Simulation summary

[r2SCAN+D4] rhombohedral zirconium (Zr) (R3̄m), (112̄0) slab (remark: perhaps lowered by a distortion): surface energy = 1.75 J/m2 [measured: Zr (α (hcp), P63/mmc): mean surface energy = 1.9 J/m²]
[r2SCAN meta-GGA] Sr6La3Ga2GeV6O27 (P-31m), (10-10) surface: surface energy = 1.21 J/m2